Computed values

compound; space group; case; method; calculated VBM–CBM gap [eV]
MnFePtNi₅; Amm2, orthorhombic; -; DFT-HSE06; 0.0
Ga₂Se₂Te; I4₁md, tetragonal; -; DFT (LDA); 1.5
PtSi₂O₄; P2₁/c, monoclinic; under uniaxial strain of -1% in the [100] direction; LAK; 1.3
Y₂ScInN₄; Fmmm, orthorhombic; -; evGW0@r2SCAN; 1.8